Computed values

| crystal | symmetry | case | functional | result |
|---|---|---|---|---|
| KSbO2 | C2/c | - | PET-OMAD-S (machine-learned potential) | minimum optical phonon frequency ω_min at the Γ point (imaginary modes negative) 26.88 cm⁻¹ |
| Ti3Ge | No. 223 | - | DFT (r2SCAN) | minimum optical phonon frequency ω_min at the Γ point (imaginary modes negative) 136.2 cm⁻¹ |
| Ca3Al | No. 221 | - | DFT (r2SCAN) | minimum optical phonon frequency ω_min at the Γ point (imaginary modes negative) 116.0 cm⁻¹ |
| Al4SiC4 | P63mc | +2.25% uniaxial strain along [11-20], other dimensions held | DFT (r2SCAN) | minimum optical phonon frequency ω_min at the Γ point (imaginary modes negative) 84.59 cm⁻¹; mean electronic dielectric constant ε∞ 7.223; directionally averaged long-wavelength refractive index 2.688 |
| LiYS2 | R-3m | - | DFT (PBEsol) | minimum optical phonon frequency ω_min at the Γ point (imaginary modes negative) 168.6 cm⁻¹; κL along the c axis at room temperature 1.635 W m⁻¹ K⁻¹ |
| Zr4Te3Se | No. 5 | - | DFT (PBEsol) | minimum optical phonon frequency ω_min at the Γ point (imaginary modes negative) 92.48 cm⁻¹ |
| MgCd2Zn4O7 | No. 8 | +1% biaxial strain parallel to (001) | DFT (PBEsol) | minimum optical phonon frequency ω_min at the Γ point (imaginary modes negative) 45.48 cm⁻¹ |
| ZrWMo2Si8 | No. 123 | - | hybrid DFT (HSE06) | minimum optical phonon frequency ω_min at the Γ point (imaginary modes negative) 104.1 cm⁻¹ |